DFT results

harmonic transition-state theory on rev-vdW-DF2 gives the reaction Ru(tmm)(CO)3* → Ru(tmm)(CO)2* + CO* on Al-terminated RuAl(100) precovered with 1.9 tmm per nm² (1.61 nm² cell, tmm: trimethylenemethane) (remark: this method missed its lab check on clean surfaces' barriers; may be too fast, as any rise to the separated fragments isn't counted) a log10 of the forward rate coefficient in s⁻¹ at 200 °C of 10.0, a log10 of the forward rate coefficient in s⁻¹ at 300 °C of 10.5, a log10 of the forward rate coefficient in s⁻¹ at 400 °C of 10.8 and a log10 of the reactive sticking coefficient at 300 °C, neglecting site blocking by the layer of 0.0.
hybrid DFT (HSE06) gives H_i in a-In-Ta-O (In:Ta = 5:1) (sample size 12 (sites that can act as electron traps), Fermi level at EC) (remark: a learned potential made the glass; not checked against measurements; single trapped electrons weren't searched, and may be lower in hybrids) a percentage of sites whose stable charge state is +1 of 100 %.